Compound; Symmetry; System; Functional; Remark; Result
ScNaRb₂F₆; Fm3̄m; -; SevenNet-l3i5+D3(BJ) (machine-learned potential); -; average volume per atom 16.2 Å3/atom
Ge2MnTe4; R3m; sheet, 2 layers; rev-vdW-DF2; doubtful; work function Φ 4.90 eV
NiPdSi₂; Pmn2₁; -; DFT (PBEsol); doubtful: it includes the strain energy of another functional's geometry; enthalpy of formation -0.55 eV/atom
AgMg3; P63/mmc; (0001) surface, 7.3 Å film; EAM (force field); -; surface energy per unit area 0.50 J m⁻²
fluorite-type CoSi₂; -; (111) slab, 9.2-Å-thick slab; revPBE; doubtful: it includes the strain energy of another functional's geometry; surface energy per unit area 1.40 J m⁻²
ZrHfCN; R3m; -; DFT (PBEsol); -; "unit cell dimension a 3.239 Å; cell parameter along the c axis 15.90 Å"
HfSSe; -; neutral Hf vacancy defect (next to 4 S and 2 Se) in a sheet, 36-site supercell, all Δμ = 0 relative to the elemental phases; MACE-MPA-0 (machine-learned potential); -; E_form 7.04 eV
ZrWSe₄; -; sheet; AM05; -; density of states N(E) averaged over approximately EF ± 0.4 eV 0.524 states/eV per atom
ordered CdTe₀.₇₅Se₀.₂₅; P4̄3m; -; revPBE+D3(BJ); -; "G_VRH 11.47 GPa; E_Hill 31.74 GPa; excess enthalpy over a mechanical mixture of F4̄3m CdTe and F4̄3m CdSe 8.172 meV atom⁻¹; Poisson's ratio (Hill) 0.383; polycrystalline P-wave velocity 3.233 km s⁻¹; shear sound speed (polycrystalline) 1.407 km s⁻¹"
Cr₂Nb₂CN; P4mm; (110) slab, 8.6-Å-thick slab; DFT (PBE); doubtful: it includes the strain energy of another functional's geometry; surface energy per unit area 1.83 J m⁻²
LiPd₃; Pm3̄m; (111) slab, 9.0-Å-thick slab; DFT-LDA; doubtful: it includes the strain energy of another functional's geometry; surface energy per unit area 1.57 J m⁻²
PdNi; R3̄m; (112̄0) slab, 6.6-Å-thick slab; DFT-LDA; -; work function Φ 4.93 eV
ZrO2; P42/nmc; (100) surface, 9.0 Å film; DFT (PBE); -; IP 5.08 eV
Ta₂HfC₃; C2/m; substitutional N impurity at the C site (site 1 of 2), site fraction 1/15; r2SCAN meta-GGA; -; density of states N(E) averaged over approximately EF ± 0.4 eV 0.262 states/eV per atom
HfO₂; Pca2₁; (100) slab, 5.3-Å-thick slab; DFT (PBE); -; IP 7.25 eV
CuAl₂; Cmcm; neutral Cu vacancy defect, Al-rich environment, 36 atoms per supercell; revPBE; doubtful: it includes the strain energy of another functional's geometry; E_form 0.57 eV